Calculated properties

## Si₃Ge₅ (space group Pmm2, No. 25)
PBEsol results
heat of formation: 0.01 eV per atom

## rubidium silver telluride (RbAgTe) (space group P-6m2, No. 187)
vdW-DF3-opt2 results
remark: doubtful: the gap is so narrow that the bands may be inverted
direction-averaged hole mass m_h (harmonic mean): 0.230 mₑ